Relaxed structures from a DFT study of N on O's site at the perfect basal screw dislocation in ZnO (P63mc)

They can include metastable forms and reference structures, such as a clean host or a free molecule. Learned potentials proposed many of the starting structures, and made any amorphous part.

The defect in the perfect supercell (NO287Zn288, net moment 1 μB), relaxed in r2SCAN:
576
Lattice="16.8108 -15.6338 0 16.8108 15.6338 0 0 0 12.941" pbc="T T T"
O 18.652 -13.61 0
Zn 14.941 -13.034 0
O 14.941 -11.056 0
O 20.547 -11.068 -0.001
Zn 13.072 -10.431 0
Zn 18.678 -10.439 0
O 13.073 -8.453 0
O 18.679 -8.457 0
O 24.282 -8.462 0
Zn 9.339 -7.828 0
Zn 14.94 -7.823 0
Zn 20.546 -7.83 0
O 20.548 -5.851 0
O 26.152 -5.853 0
O 9.34 -5.849 0
O 14.942 -5.845 0
Zn 7.47 -5.222 0
Zn 13.074 -5.22 0
Zn 18.68 -5.223 0
Zn 24.284 -5.225 0
O 7.465 -3.242 0
O 13.074 -3.242 0
O 18.679 -3.245 0
O 24.285 -3.247 0
O 29.895 -3.243 0
Zn 3.799 -2.596 0.002
Zn 9.333 -2.616 0
Zn 14.942 -2.617 0
Zn 20.548 -2.619 0
Zn 26.153 -2.619 0
N 3.732 -0.638 -0.001
O 9.316 -0.636 0
O 14.939 -0.638 0
O 20.546 -0.64 0
O 26.152 -0.641 0
O 31.757 -0.634 0
Zn 7.439 -0.02 -0.001
Zn 13.071 -0.01 0
Zn 18.678 -0.013 0
Zn 24.283 -0.015 0
Zn 29.888 -0.01 0
Zn 1.905 0.056 0.002
O 7.462 1.96 -0.001
O 13.073 1.968 -0.001
O 18.677 1.965 0
O 24.283 1.963 0
O 29.885 1.968 0
Zn 9.329 2.59 -0.001
Zn 14.941 2.596 0
Zn 20.546 2.591 0
Zn 26.15 2.591 0
O 9.335 4.569 0
O 14.943 4.575 0
O 20.546 4.569 0
O 26.151 4.569 0
Zn 7.466 5.192 -0.001
Zn 13.075 5.201 0
Zn 18.678 5.197 0
Zn 24.283 5.193 0
O 13.079 7.18 0
O 18.679 7.175 0
O 24.285 7.17 0
Zn 9.338 7.802 0
Zn 14.946 7.81 0
Zn 20.549 7.793 0
O 14.95 9.789 0
O 20.555 9.77 0
Zn 13.08 10.412 0
Zn 18.7 10.423 0.001
O 18.728 12.407 0.001
Zn 14.951 13.021 0.001
O 15.87 -13.661 1.62
Zn 17.732 -13.02 1.631
O 12.14 -11.061 1.618
O 17.74 -11.044 1.623
Zn 15.871 -10.426 1.618
Zn 21.478 -10.437 1.616
O 10.273 -8.456 1.617
O 21.48 -8.458 1.617
O 15.874 -8.448 1.618
Zn 12.14 -7.826 1.618
Zn 17.745 -7.829 1.617
Zn 23.348 -7.831 1.617
O 6.547 -5.862 1.618
O 23.35 -5.852 1.617
O 12.14 -5.848 1.618
O 17.745 -5.85 1.617
Zn 10.272 -5.221 1.618
Zn 15.877 -5.222 1.618
Zn 21.482 -5.224 1.617
Zn 27.087 -5.225 1.617
O 4.681 -3.279 1.635
O 10.271 -3.242 1.616
O 15.877 -3.243 1.618
O 21.482 -3.246 1.618
O 27.089 -3.246 1.617
Zn 6.534 -2.619 1.623
Zn 12.139 -2.615 1.617
Zn 17.745 -2.617 1.618
Zn 23.351 -2.619 1.618
Zn 28.957 -2.618 1.617
O 0.943 -0.619 1.603
O 6.506 -0.636 1.626
O 12.133 -0.636 1.616
O 17.743 -0.639 1.617
O 23.349 -0.641 1.618
O 28.954 -0.64 1.617
Zn 4.608 -0.048 1.639
Zn 10.263 -0.012 1.613
Zn 15.875 -0.011 1.617
Zn 21.481 -0.014 1.618
Zn 27.086 -0.014 1.617
Zn 32.692 -0.005 1.615
O 4.66 1.946 1.622
O 10.269 1.967 1.615
O 15.875 1.967 1.617
O 21.48 1.964 1.617
O 27.084 1.964 1.617
Zn 6.525 2.581 1.617
Zn 12.137 2.594 1.616
Zn 17.743 2.593 1.617
Zn 23.348 2.589 1.617
Zn 28.951 2.595 1.617
O 6.532 4.562 1.617
O 12.14 4.573 1.617
O 17.744 4.571 1.617
O 23.349 4.567 1.618
Zn 10.271 5.198 1.616
Zn 15.878 5.203 1.617
Zn 21.481 5.193 1.618
Zn 27.083 5.199 1.617
O 10.275 7.177 1.617
O 15.881 7.182 1.617
O 21.483 7.172 1.62
Zn 12.142 7.805 1.617
Zn 17.748 7.811 1.616
Zn 23.353 7.796 1.618
O 12.145 9.784 1.617
O 17.755 9.791 1.611
Zn 15.887 10.418 1.616
Zn 21.487 10.386 1.623
O 15.898 12.398 1.613
Zn 17.766 13.035 1.607
O 18.674 -13.666 3.237
Zn 14.937 -13.036 3.238
O 14.94 -11.058 3.236
O 20.545 -11.063 3.235
Zn 13.072 -10.431 3.236
Zn 18.679 -10.428 3.239
O 13.074 -8.453 3.235
O 18.68 -8.45 3.237
O 24.283 -8.459 3.234
Zn 9.34 -7.829 3.236
Zn 14.941 -7.824 3.236
Zn 20.548 -7.827 3.235
O 9.341 -5.851 3.236
O 26.152 -5.852 3.235
O 14.942 -5.846 3.236
O 20.548 -5.849 3.235
Zn 7.473 -5.224 3.236
Zn 13.074 -5.22 3.235
Zn 18.68 -5.223 3.235
Zn 24.284 -5.225 3.235
O 7.474 -3.246 3.237
O 13.074 -3.242 3.234
O 18.679 -3.244 3.235
O 24.285 -3.247 3.235
O 29.895 -3.243 3.233
Zn 3.741 -2.629 3.24
Zn 9.339 -2.617 3.236
Zn 14.942 -2.616 3.235
Zn 20.548 -2.619 3.236
Zn 26.154 -2.62 3.235
O 9.331 -0.637 3.233
O 14.94 -0.637 3.234
O 20.546 -0.64 3.235
O 26.152 -0.642 3.235
O 31.758 -0.637 3.231
Zn 1.864 -0.012 3.239
Zn 7.462 -0.012 3.233
Zn 13.071 -0.01 3.232
Zn 18.678 -0.013 3.235
Zn 24.284 -0.015 3.235
Zn 29.889 -0.012 3.234
O 7.467 1.965 3.234
O 13.073 1.968 3.233
O 18.677 1.965 3.235
O 24.282 1.963 3.235
O 29.883 1.966 3.236
Zn 3.731 2.592 3.237
Zn 9.335 2.593 3.233
Zn 14.941 2.595 3.234
Zn 20.545 2.591 3.235
Zn 26.15 2.591 3.235
O 9.338 4.572 3.234
O 14.943 4.574 3.234
O 20.545 4.569 3.236
O 26.151 4.569 3.235
Zn 7.469 5.196 3.231
Zn 13.075 5.201 3.234
Zn 18.677 5.198 3.235
Zn 24.283 5.194 3.236
O 13.078 7.18 3.234
O 18.677 7.176 3.234
O 24.285 7.172 3.237
Zn 9.34 7.803 3.234
Zn 14.946 7.808 3.234
Zn 20.546 7.796 3.238
O 14.95 9.788 3.231
O 20.545 9.773 3.241
Zn 13.08 10.411 3.234
Zn 18.682 10.414 3.235
O 18.679 12.392 3.232
Zn 14.953 13.018 3.231
O 3.727 -0.65 3.284
Zn 10.271 -0.011 4.849
O 15.873 -13.665 4.853
Zn 17.741 -13.038 4.855
O 12.14 -11.061 4.853
O 17.743 -11.06 4.854
Zn 15.875 -10.431 4.853
Zn 21.48 -10.434 4.852
O 10.274 -8.457 4.853
O 15.876 -8.453 4.853
O 21.481 -8.456 4.852
Zn 12.14 -7.827 4.853
Zn 17.744 -7.825 4.853
Zn 23.35 -7.83 4.852
O 6.54 -5.855 4.853
O 23.351 -5.851 4.853
O 12.142 -5.848 4.853
O 17.745 -5.847 4.853
Zn 10.274 -5.222 4.853
Zn 15.877 -5.22 4.853
Zn 21.483 -5.224 4.853
Zn 27.088 -5.224 4.852
O 4.674 -3.253 4.859
O 10.275 -3.244 4.852
O 15.876 -3.242 4.853
O 21.483 -3.245 4.853
O 27.089 -3.246 4.852
Zn 6.538 -2.62 4.855
Zn 12.142 -2.615 4.853
Zn 17.745 -2.617 4.853
Zn 23.351 -2.62 4.853
Zn 28.958 -2.619 4.851
O 0.927 -0.639 4.854
O 6.541 -0.641 4.857
O 12.139 -0.637 4.851
O 17.742 -0.639 4.853
O 23.349 -0.642 4.853
O 28.954 -0.64 4.851
Zn 4.678 -0.006 4.871
Zn 15.874 -0.011 4.852
Zn 21.481 -0.015 4.853
Zn 27.086 -0.014 4.852
Zn 32.684 -0.01 4.854
O 4.67 1.971 4.855
O 10.271 1.967 4.851
O 15.874 1.968 4.852
O 21.48 1.964 4.853
O 27.083 1.964 4.853
Zn 6.538 2.596 4.853
Zn 12.14 2.595 4.851
Zn 17.743 2.593 4.852
Zn 23.348 2.589 4.853
Zn 28.949 2.594 4.853
O 6.538 4.574 4.853
O 12.141 4.573 4.852
O 17.743 4.572 4.853
O 23.348 4.567 4.853
Zn 10.273 5.199 4.851
Zn 15.876 5.201 4.852
Zn 21.48 5.194 4.853
Zn 27.083 5.199 4.853
O 10.275 7.178 4.852
O 15.877 7.179 4.852
O 21.482 7.172 4.854
Zn 12.143 7.805 4.852
Zn 17.746 7.806 4.852
Zn 23.349 7.801 4.853
O 12.146 9.784 4.851
O 17.747 9.784 4.852
Zn 15.879 10.412 4.853
Zn 21.483 10.404 4.855
O 15.879 12.39 4.853
Zn 17.747 13.017 4.852
O 18.677 -13.667 6.47
Zn 14.939 -13.037 6.47
O 14.941 -11.059 6.47
O 20.545 -11.057 6.47
Zn 13.073 -10.433 6.47
Zn 18.677 -10.431 6.47
O 13.075 -8.454 6.47
O 18.678 -8.453 6.47
O 24.284 -8.455 6.47
Zn 9.339 -7.829 6.471
Zn 14.942 -7.826 6.47
Zn 20.547 -7.829 6.47
O 9.341 -5.851 6.471
O 26.154 -5.85 6.471
O 14.943 -5.848 6.471
O 20.548 -5.85 6.47
Zn 7.473 -5.226 6.471
Zn 13.075 -5.221 6.471
Zn 18.68 -5.221 6.471
Zn 24.285 -5.225 6.471
O 7.475 -3.247 6.471
O 13.075 -3.242 6.471
O 18.679 -3.243 6.471
O 24.286 -3.247 6.471
O 29.889 -3.245 6.471
Zn 3.737 -2.62 6.471
Zn 9.341 -2.618 6.471
Zn 14.943 -2.615 6.471
Zn 20.548 -2.618 6.471
Zn 26.155 -2.621 6.471
O 3.73 -0.643 6.47
O 9.345 -0.639 6.47
O 14.94 -0.637 6.47
O 20.546 -0.64 6.47
O 26.153 -0.642 6.471
O 31.751 -0.638 6.471
Zn 1.866 -0.013 6.471
Zn 7.479 -0.011 6.47
Zn 13.072 -0.01 6.47
Zn 18.677 -0.013 6.47
Zn 24.284 -0.016 6.471
Zn 29.884 -0.012 6.471
O 7.473 1.968 6.469
O 13.073 1.968 6.47
O 18.676 1.965 6.47
O 24.282 1.963 6.47
O 29.883 1.967 6.47
Zn 3.732 2.599 6.47
Zn 9.341 2.595 6.47
Zn 14.941 2.595 6.47
Zn 20.545 2.59 6.47
Zn 26.149 2.591 6.47
O 9.34 4.573 6.47
O 14.942 4.574 6.47
O 20.545 4.568 6.47
O 26.15 4.57 6.47
Zn 7.473 5.201 6.47
Zn 13.074 5.2 6.47
Zn 18.677 5.198 6.47
Zn 24.282 5.196 6.47
O 13.076 7.179 6.47
O 18.677 7.176 6.471
O 24.284 7.174 6.471
Zn 9.342 7.805 6.47
Zn 14.944 7.806 6.471
Zn 20.547 7.8 6.471
O 14.946 9.784 6.471
O 20.546 9.777 6.471
Zn 13.078 10.411 6.471
Zn 18.68 10.409 6.471
O 18.678 12.388 6.471
Zn 14.946 13.017 6.471
O 15.873 -13.665 8.087
Zn 17.741 -13.038 8.085
O 12.14 -11.061 8.088
O 17.743 -11.06 8.086
Zn 15.875 -10.431 8.088
Zn 21.481 -10.434 8.088
O 10.274 -8.457 8.088
O 15.877 -8.453 8.088
O 21.482 -8.455 8.088
Zn 12.14 -7.827 8.088
Zn 17.744 -7.825 8.087
Zn 23.35 -7.83 8.089
O 6.54 -5.855 8.088
O 23.351 -5.851 8.088
O 12.142 -5.848 8.088
O 17.745 -5.847 8.088
Zn 10.274 -5.222 8.088
Zn 15.877 -5.22 8.088
Zn 21.483 -5.224 8.088
Zn 27.088 -5.224 8.089
O 4.674 -3.253 8.084
O 10.275 -3.244 8.089
O 15.876 -3.242 8.089
O 21.483 -3.245 8.088
O 27.089 -3.246 8.089
Zn 6.538 -2.62 8.086
Zn 12.142 -2.615 8.089
Zn 17.745 -2.617 8.089
Zn 23.351 -2.62 8.088
Zn 28.958 -2.619 8.091
O 0.928 -0.638 8.088
O 6.542 -0.641 8.082
O 12.139 -0.637 8.089
O 17.742 -0.639 8.088
O 23.349 -0.642 8.088
O 28.955 -0.64 8.09
Zn 4.678 -0.006 8.07
Zn 10.271 -0.011 8.091
Zn 15.874 -0.011 8.089
Zn 21.481 -0.015 8.088
Zn 27.086 -0.014 8.089
Zn 32.684 -0.01 8.088
O 4.67 1.972 8.084
O 10.272 1.968 8.089
O 15.874 1.968 8.088
O 21.48 1.964 8.088
O 27.083 1.964 8.088
Zn 6.538 2.596 8.086
Zn 12.14 2.595 8.088
Zn 17.743 2.593 8.088
Zn 23.348 2.589 8.088
Zn 28.95 2.594 8.088
O 6.538 4.574 8.087
O 12.141 4.574 8.089
O 17.743 4.572 8.088
O 23.348 4.567 8.088
Zn 10.273 5.199 8.089
Zn 15.876 5.201 8.088
Zn 21.48 5.194 8.087
Zn 27.083 5.199 8.088
O 10.275 7.178 8.089
O 15.877 7.179 8.089
O 21.482 7.172 8.087
Zn 12.143 7.805 8.089
Zn 17.746 7.806 8.089
Zn 23.349 7.801 8.088
O 12.146 9.784 8.09
O 17.747 9.784 8.09
Zn 15.879 10.412 8.089
Zn 21.483 10.404 8.087
O 15.879 12.39 8.09
Zn 17.748 13.017 8.09
O 18.674 -13.665 9.703
Zn 14.938 -13.036 9.703
O 14.94 -11.058 9.705
O 20.545 -11.063 9.704
Zn 13.072 -10.432 9.705
Zn 18.679 -10.428 9.701
O 13.074 -8.453 9.706
O 18.68 -8.45 9.704
O 24.283 -8.459 9.707
Zn 9.34 -7.829 9.705
Zn 14.941 -7.824 9.704
Zn 20.548 -7.827 9.706
O 9.341 -5.851 9.705
O 26.153 -5.852 9.706
O 14.942 -5.846 9.705
O 20.548 -5.849 9.706
Zn 7.473 -5.224 9.706
Zn 13.074 -5.22 9.706
Zn 18.68 -5.223 9.706
Zn 24.284 -5.225 9.706
O 7.474 -3.245 9.704
O 13.074 -3.242 9.707
O 18.679 -3.244 9.706
O 24.285 -3.247 9.706
O 29.895 -3.243 9.709
Zn 3.742 -2.628 9.703
Zn 9.339 -2.616 9.705
Zn 14.942 -2.616 9.707
Zn 20.548 -2.619 9.706
Zn 26.154 -2.62 9.707
O 3.728 -0.649 9.657
O 9.332 -0.637 9.707
O 14.94 -0.637 9.707
O 20.546 -0.641 9.706
O 26.152 -0.642 9.706
O 31.759 -0.637 9.711
Zn 1.865 -0.012 9.703
Zn 7.462 -0.012 9.706
Zn 13.071 -0.01 9.708
Zn 18.678 -0.013 9.706
Zn 24.284 -0.015 9.706
Zn 29.889 -0.012 9.707
O 7.468 1.966 9.704
O 13.073 1.968 9.707
O 18.677 1.965 9.705
O 24.282 1.963 9.705
O 29.883 1.966 9.705
Zn 3.732 2.592 9.702
Zn 9.336 2.593 9.706
Zn 14.941 2.595 9.706
Zn 20.545 2.591 9.705
Zn 26.15 2.591 9.705
O 9.338 4.572 9.706
O 14.943 4.574 9.707
O 20.545 4.569 9.705
O 26.151 4.569 9.706
Zn 7.469 5.196 9.708
Zn 13.075 5.201 9.707
Zn 18.677 5.198 9.706
Zn 24.283 5.194 9.705
O 13.078 7.18 9.707
O 18.677 7.176 9.707
O 24.285 7.172 9.704
Zn 9.34 7.803 9.706
Zn 14.946 7.808 9.707
Zn 20.546 7.797 9.704
O 14.95 9.788 9.711
O 20.545 9.773 9.701
Zn 13.08 10.412 9.707
Zn 18.682 10.414 9.707
O 18.679 12.393 9.71
Zn 14.953 13.018 9.711
O 15.87 -13.661 11.321
Zn 17.733 -13.02 11.309
O 12.14 -11.061 11.323
O 17.74 -11.044 11.317
Zn 15.871 -10.426 11.322
Zn 21.478 -10.437 11.323
O 10.273 -8.456 11.323
O 21.48 -8.458 11.323
O 15.874 -8.448 11.323
Zn 12.14 -7.826 11.323
Zn 17.745 -7.829 11.324
Zn 23.348 -7.831 11.324
O 6.547 -5.861 11.323
O 23.35 -5.853 11.324
O 12.14 -5.848 11.323
O 17.745 -5.85 11.323
Zn 10.272 -5.221 11.323
Zn 15.877 -5.222 11.323
Zn 21.482 -5.224 11.324
Zn 27.087 -5.225 11.324
O 4.68 -3.278 11.308
O 10.271 -3.242 11.325
O 15.877 -3.243 11.324
O 21.482 -3.246 11.324
O 27.089 -3.246 11.324
Zn 6.534 -2.618 11.319
Zn 12.139 -2.615 11.324
Zn 17.745 -2.617 11.324
Zn 23.351 -2.619 11.324
Zn 28.957 -2.618 11.325
O 0.945 -0.619 11.34
O 6.508 -0.636 11.313
O 12.133 -0.636 11.325
O 17.743 -0.639 11.323
O 23.349 -0.641 11.323
O 28.954 -0.64 11.324
Zn 4.609 -0.048 11.304
Zn 10.263 -0.012 11.328
Zn 15.875 -0.011 11.324
Zn 21.48 -0.014 11.323
Zn 27.086 -0.014 11.323
Zn 32.694 -0.005 11.327
O 4.66 1.948 11.316
O 10.269 1.967 11.324
O 15.875 1.967 11.323
O 21.48 1.964 11.323
O 27.084 1.964 11.323
Zn 6.525 2.581 11.322
Zn 12.137 2.594 11.324
Zn 17.743 2.593 11.323
Zn 23.348 2.589 11.323
Zn 28.951 2.595 11.323
O 6.533 4.562 11.322
O 12.14 4.573 11.324
O 17.744 4.571 11.323
O 23.349 4.567 11.323
Zn 10.271 5.198 11.325
Zn 15.878 5.203 11.324
Zn 21.481 5.193 11.322
Zn 27.083 5.199 11.323
O 10.275 7.177 11.324
O 15.881 7.182 11.324
O 21.483 7.172 11.322
Zn 12.142 7.805 11.324
Zn 17.749 7.811 11.326
Zn 23.352 7.796 11.323
O 12.145 9.784 11.324
O 17.755 9.791 11.331
Zn 15.887 10.418 11.326
Zn 21.486 10.387 11.319
O 15.898 12.399 11.329
Zn 17.766 13.035 11.336
Zn 3.734 2.584 12.939
